First-principles data

β-quartz SiO2 / PBEsol (remark: doubtful) / directionally averaged hole effective mass (harmonic mean) 2.807 m_e
H8Zn3P2O12 (space group P21/c) / r2SCAN (remark: doubtful) / directionally averaged hole effective mass (harmonic mean) 5.600 m_e
Mo2MgCaN6 (space group P1), -1% biaxial strain in the (010) plane / vdW-DF (remark: doubtful: the gap is so narrow that the bands may be inverted) / directionally averaged hole effective mass (harmonic mean) 1.051 m_e
PbLi2F6 (space group P-31m) / mTASK (remark: doubtful) / directionally averaged hole effective mass (harmonic mean) 6.144 m_e